DFT results

Within r²SCAN, Sn2AgTe3 [Immm, no. 71] (+3% [010] uniaxial strain) is found to have a DOS within ~0.2 eV of EF of 0.379 states/eV per atom, an E(ε) − E(0) of 6.974 meV per atom and a tension-positive uniaxial stress of 2.360 GPa.
Within GAM, La2Ge2S [R-3m, no. 166] is found to have a DOS within ~0.2 eV of EF of 0.488 states/eV per atom.
Within r2SCAN+SOC, Pd2Au3 [I4/mmm, no. 139] (remark: doubtful) is found to have a DOS within ~0.2 eV of EF of 0.442 states/eV per atom.
Sc3AlC [P63/mmc] was studied in GGA-PBEsol, where its DOS within ~0.2 eV of EF equals 0.301 states/eV per atom.
Al7Ti [P2/m, no. 10] was studied in r²SCAN (remark: doubtful), where its DOS within ~0.2 eV of EF equals 0.485 states/eV per atom.
A15 IrMo3 (at 5 GPa) was studied in BEEF-vdW, where its DOS within ~0.2 eV of EF equals 1.163 states/eV per atom.
Within vdW-DF-cx, MoW5 [C2/m] is found to have a DOS within ~0.2 eV of EF of 0.493 states/eV per atom.
Ta2GaC MAX phase [P63/mmc] (+1.2% biaxial strain in the (0001) plane) was studied in HSE, where its DOS within ~0.2 eV of EF equals 0.320 states/eV per atom, its E(ε) − E(0) equals 4.225 meV per atom and its mean in-plane normal stress in the tension-positive convention equals 3.443 GPa.
Within AM05, Sn5Mg [P-62m, no. 189] is found to have a DOS within ~0.2 eV of EF of 0.516 states/eV per atom.
Within HISS, Pd2Si [Immm, no. 71] is found to have a DOS within ~0.2 eV of EF of 0.233 states/eV per atom and a mean Fermi velocity ⟨vF⟩ of 11.43 10⁵ m/s.
ZrAu [P4/nmm] was studied in N12, where its DOS within ~0.2 eV of EF equals 0.551 states/eV per atom and its mean Fermi velocity ⟨vF⟩ equals 4.832 10⁵ m/s.
Within GGA-PBEsol, GaCuSrBa [R3m, no. 160] is found to have a DOS within ~0.2 eV of EF of 0.871 states/eV per atom, a mean Fermi velocity ⟨vF⟩ of 2.520 10⁵ m/s, a Hill shear modulus of 7.14 GPa, a Young's modulus (Voigt–Reuss–Hill average) of 18.80 GPa, an elastic tensor component C11 of 41.15 GPa and an elastic tensor component C12 of 14.80 GPa.
Cu4Pd [I4/m, no. 87] (+2.25% [001] uniaxial strain) was studied in vdW-DF-C09, where its DOS within ~0.2 eV of EF equals 0.312 states/eV per atom, its E(ε) − E(0) equals 1.335 meV per atom and its tension-positive uniaxial stress equals 1.672 GPa.
Within r²SCAN, NiLiTe2 [R-3m, no. 166] is found to have a DOS within ~0.2 eV of EF of 0.731 states/eV per atom, a mean Fermi velocity ⟨vF⟩ of 4.044 10⁵ m/s, an intraband plasma frequency ωp (isotropic average) of 4.348 eV, a bare in-plane plasma frequency ωp,ab of 4.737 eV, a free-carrier plasma energy in the c direction of 3.440 eV and a direction-averaged ρλ of 12.86 10⁻¹⁶ Ω m².
Within MS2, PdTa [P4/mmm, no. 123] is found to have a DOS within ~0.2 eV of EF of 0.737 states/eV per atom and a mean Fermi velocity ⟨vF⟩ of 5.139 10⁵ m/s.
Cu3Ir [Pmm2, no. 25] was studied in HSE, where its DOS within ~0.2 eV of EF equals 0.487 states/eV per atom.
NbIr2 [Cmcm] was studied in BEEF-vdW, where its DOS within ~0.2 eV of EF equals 0.769 states/eV per atom.
Within GAM, 3R-NbS2 ([11-20], [0001] shear strain component = +3%) is found to have a DOS within ~0.2 eV of EF of 0.969 states/eV per atom and a mean Fermi velocity ⟨vF⟩ of 2.088 10⁵ m/s.
Within SCAN+rVV10, PdPt [P-6m2, no. 187] is found to have a DOS within ~0.2 eV of EF of 1.653 states/eV per atom and a mean Fermi velocity ⟨vF⟩ of 3.290 10⁵ m/s.
ZrHfSi2 [Amm2, no. 38] (at the lattice parameters of HfZrGa2) was studied in MS2, where its DOS within ~0.2 eV of EF equals 0.286 states/eV per atom and its mean Fermi velocity ⟨vF⟩ equals 4.306 10⁵ m/s.
Within DFT-LDA, CuAuIn4 [I422, no. 97] is found to have a DOS within ~0.2 eV of EF of 0.393 states/eV per atom.
Within HSE, ZnTi2Ge3 [Amm2, no. 38] is found to have a DOS within ~0.2 eV of EF of 0.377 states/eV per atom, a Hill shear modulus of 79.27 GPa, a Young's modulus (Voigt–Reuss–Hill average) of 195.4 GPa, a Poisson's ratio (Voigt–Reuss–Hill average) of 0.233, a polycrystalline longitudinal elastic wave velocity vl of 5.814 km s⁻¹ and a S-wave velocity of the polycrystalline material of 3.432 km s⁻¹.
Bi2Sc3 [R-3m, no. 166] was studied in OFR2, where its DOS within ~0.2 eV of EF equals 1.058 states/eV per atom.
RhLa2 [R-3m, no. 166] ((0001) biaxial strain, ε∥ = -2.4%, ε⊥ = 0) was studied in optB88-vdW, where its DOS within ~0.2 eV of EF equals 1.070 states/eV per atom, its mean Fermi velocity ⟨vF⟩ equals 3.630 10⁵ m/s, its E(ε) − E(0) equals 11.14 meV per atom and its mean in-plane normal stress in the tension-positive convention equals -2.440 GPa.
Within HSE, NbBa2O4 [I4/mmm, no. 139] is found to have a DOS within ~0.2 eV of EF of 0.270 states/eV per atom, a Hill shear modulus of 50.72 GPa, a Young's modulus (Voigt–Reuss–Hill average) of 132.0 GPa, an elastic tensor component C11 of 204.8 GPa, an elastic tensor component C12 of 44.01 GPa and an elastic tensor component C13 of 77.31 GPa.
Within r²SCAN, Si4GeC3 [P-43m, no. 215] ((001) in-plane biaxial strain of -0.8%) is found to have a DOS within ~0.2 eV of EF of 0.115 states/eV per atom, an E(ε) − E(0) of 1.671 meV per atom and a mean in-plane normal stress in the tension-positive convention of -2.659 GPa.
Y2ZrO3 [I4/mmm] (on the lattice of Y2ZrN3) was studied in TPSS (remark: doubtful), where its DOS within ~0.2 eV of EF equals 0.338 states/eV per atom.
Au2WTi3 [P4/mmm, no. 123] was studied in PBEsol+SOC, where its DOS within ~0.2 eV of EF equals 0.978 states/eV per atom and its maximum absolute m_orb over all atomic sites equals 0.027 Bohr magnetons.
Within HSE, W3V2TaC3 [P3m1, no. 156] is found to have a DOS within ~0.2 eV of EF of 0.315 states/eV per atom.
Within GGA-PBEsol, Mo2NbC2 [R-3m, no. 166] is found to have a DOS within ~0.2 eV of EF of 0.505 states/eV per atom, a Hill shear modulus of 133.6 GPa, a Young's modulus (Voigt–Reuss–Hill average) of 348.5 GPa, an elastic tensor component C11 of 529.2 GPa, an elastic tensor component C12 of 164.5 GPa and an elastic tensor component C13 of 197.7 GPa.
Within vdW-DF3-opt2, body-centered cubic Au is found to have a DOS within ~0.2 eV of EF of 0.282 states/eV per atom, a mean Fermi velocity ⟨vF⟩ of 14.01 10⁵ m/s and an E − E_fcc of 21.62 meV per atom.
Within rMS-RPBEl, Ni2Pt3Ru [P3m1, no. 156] is found to have a DOS within ~0.2 eV of EF of 1.058 states/eV per atom, a spin polarisation in the vicinity of the Fermi level of -28.09 % and a largest local spin magnetic moment μ_spin of 1.015 Bohr magnetons.